Simulation summary

## amorphous Ga-Zn oxide (Ga:Zn = 2:1), Ga atom (bonded to 4 O; 3.49 Å from the defect) at an O vacancy holding one H (charge -1; as H on metal; the missing O was bonded to 2 Ga and 2 Zn; nearest metals Ga at 1.8 Å, Zn at 2.1 Å, Zn at 2.1 Å, Ga at 2.4 Å and Ga at 3.3 Å)
LAK on r2SCAN geometries results
remark: such values missed their lab check; a learned potential made the glass; metals trap two of the electrons; includes a lasting rearrangement of the glass
⁷¹Ga quadrupole coupling constant (C_Q): -18.4 MHz

## amorphous mixed oxide of indium, gallium and zinc in the atomic proportions 3:1:1, In atom (with a share of the trapped electrons; neighbours O at 2.11, 2.27 and 2.28 Å; nearest metal In at 2.94 Å; 2.64 Å from the defect) at an O vacancy holding one H (charge -1; as H on metal; the missing O was bonded to 2 In and 2 Zn; nearest metals Zn at 1.7 Å, In at 2.2 Å, Zn at 2.3 Å, In at 2.6 Å and Zn at 3.7 Å)
HSE06 on r2SCAN geometries results
remark: such values missed their lab check, which had only other elements; a learned potential made the glass; it may ionize in a larger cell; metals trap two of the electrons, and in HSE06 such forms are almost never as stable as charge +1; the sign means little, as η is near 1
QCC C_Q for In-115: -258 MHz
ηQ: 0.99

## N dangling bond (backed by two Si) with added H near the interface of Si3N4 on the polar faces of GaN, 5.4 Å into the amorphous Si3N4 from interface 1, the Ga face, (0001), of GaN against Si3N4
DFT (r2SCAN) results
remark: one site in one model; shallow levels aren't counted; a lower structure may be missing; a form with H as a separate proton is probably lower
charge state with the lowest formation energy at every Fermi level in the GaN gap: 0.00 e

## amorphous mixed oxide of indium, gallium and zinc in the atomic proportions 3:2:1, Ga atom (bonded to 4 O at 1.84 to 1.87 Å), defect-free, quenched sample 8
r2SCAN with semicore states results
remark: such values missed their lab check; a learned potential made the glass
⁷¹Ga quadrupole coupling constant (C_Q): 9.9 MHz